Na3LiB4O8 in P1, triclinic | GGA-PBEsol (remark: doubtful: the cell and its end members may not have kept one structure) | ΔE_mix vs. P21/c LiBO2 and P21/c NaBO2 16.48 meV/atom